formula; symmetry; system; theory; remark; result
the reaction RhCl3* + SiH3* → RhCl2* + SiH3Cl* on Si-terminated MnP-type RhSi(011) (axes b < a < c); -; -; optB88-vdW//rev-vdW-DF2; this method puts whole depositions too far uphill; reaction energy for separately adsorbed reactants and products 0.30 eV
zinc-blende GaSb; No. 216; F substitutional on Sb, neutral, F relaxed off the site, like an interstitial beside a vacancy; HSE; from a small supercell, whose images affect the defect strongly; "minimum principal value of the onsite force-constant tensor Φii of the fluorine atom 1.5 eV/Å²; intermediate principal on-site spring constant k_mid of fluorine 2.3 eV/Å²; on-site force constant of F along the stiffest direction 4.4 eV/Å²"